formula & symmetry & system & theory & remark & result & measured \\
\hline
InY$_{3}$ & P4/mmm & - & MS2 & - & ΔE$_{f}$ -0.29 eV per atom & - \\
PRu$_{2}$SiY & I4mm & - & hybrid DFT (HSE06) & without LO-TO splitting & highest optical phonon frequency at Γ 432 cm-1 & - \\
Zr2Ti3Ir & R-3m & - & rev-vdW-DF2 & - & electronic density of states near the Fermi level (within about 0.2 eV) 1.140 states/eV per atom & - \\
Co$_{2}$MoTa & Cmmm & - & DFT (PBEsol) & without LO-TO splitting & highest optical phonon frequency at Γ 263 cm-1 & - \\
Pd$_{2}$Ti & I4/mmm & -3% uniaxial strain along [001], other dimensions held & PET-MAD-S 1.6 (machine-learned potential) & - & frequency of the lowest Γ-point optical mode (negative values denote imaginary frequencies) 151.4 cm-1 & - \\
CHfV & Pmn2$_{1}$ & - & DFT (PBEsol) & - & electrical resistivity at 300 K 47.9 μΩ-cm & - \\
AlP & P4$_{2}$/mnm & -1.5% biaxial strain in the (100) plane & PET-OMat-S+D3(BJ) (machine-learned potential) & - & volume per atom 20.9 Å3/atom & - \\
AgAlS2 & P-4m2 & at 1.5 GPa & r2SCAN+D3(BJ)-ATM & - & frequency of the lowest Γ-point optical mode (negative values denote imaginary frequencies) 62.85 cm-1; average electronic part of the relative permittivity 5.324; isotropically averaged refractive index n(λ → ∞) 2.307; optical birefringence (extraordinary minus ordinary) 0.144 & AgAlS2 (chalcopyrite, I-42d) at ambient pressure: refractive index 2.3 \\
LaPPt$_{5}$ & P4/mmm & - & optB88-vdW & - & volume per atom 17.9 Å3/atom & - \\
IrPdSi$_{2}$ & Pmn2$_{1}$ & - & HISS & - & theoretical E$_{gap}$ 0.00 eV & - \\
FLaO$_{2}$Pb & P2$_{1}$/m & - & DFT (r2SCAN) & doubtful & effective mass of electrons 0.89 m0 & - \\
CuTi$_{5}$ & Cmmm & - & DFT (r2SCAN) & without LO-TO splitting & highest optical phonon frequency at Γ 268 cm-1 & - \\